{"formula": "Bi2SrO4", "sg": "C2/c, No. 15", "xc": "r2SCAN+U", "mean atomic volume [Å³/atom]": 19.3}